| Compound | Case | Method | Adsorbate C–O bond length [Å] |
|---|---|---|---|
| Rh(Me-amd)(CO)2 adsorbed on Rh(111) precovered with 6.4 CH3 per nm² | 1.57 nm² cell, Me-amd: N,N'-dimethylacetamidinate | rev-vdW-DF2 | 1.19 |